the gas-phase reaction Ti2Cl8 → 2 TiCl4 was studied in RPBE//PBE0-D3(BJ) (remark: not checked against measurements), where its enthalpy change of dissociation at 298 K equals -16.8 kJ mol⁻¹.